First-principles data

Co1 Li1 O2 (P4/mmm) was studied in HSE06, where its net moment equals 1.00 μB/atom. Within PBE0@PBE, SnGeSe2 (Pmn21) is found to have a calculated smallest direct gap of 1.738 eV. Within PBEsol, In2Ga2SeTe3 (Fmm2) is found to have a volume of 27.4 Å³/atom. hexagonal LaCl3 (P63/m) (+1.2% biaxial strain in the (0001) plane) was studied in PBE, where its volume equals 27.7 Å³/atom.